Task: estimate the TM result for a (11-20) slab of MgHf₂C (space group R-3m) (film thickness 4.9 Å).
Answer: WF 3.4 eV

Task: estimate the r²SCAN result for Zn_Li (site 2 of 2) in CsLi₂YBr₆ (space group P1) (1 of 6 replaced).
Answer: total spin moment per cell 1 Bohr magnetons and highest spin magnetic moment among all atomic sites 0.381 Bohr magnetons

Task: estimate the r2SCAN+rVV10 result for Cl_Se (site 2 of 2) in Se₂S (space group P2₁) (1 of 24 replaced).
Answer: total spin moment per cell 1 Bohr magnetons and highest spin magnetic moment among all atomic sites 0.308 Bohr magnetons

Q: What does r2SCAN+rVV10 give for Mn₃FeB₄ (space group Pm)?
A: The average DOS within approximately ±0.4 eV of the Fermi level is 0.346 states/eV per atom, the spin polarization near E_F is -5.81 % and the highest spin magnetic moment among all atomic sites is 2.311 Bohr magnetons.